Computed values

Mg₃AlB₈ in P6/mmm, No. 191
functional: r²SCAN
phonon-limited in-plane resistivity ρab at 300 K: 4.786 μΩ·cm
phonon-limited resistivity along the c axis at 300 K: 8.280 μΩ·cm
electron-phonon coupling constant λ: 0.507
average distance an electron travels between collisions at 300 K: 28.30 nm

MgIn2Se4 in P-42m
functional: LDA
atomic volume: 27 Å³/atom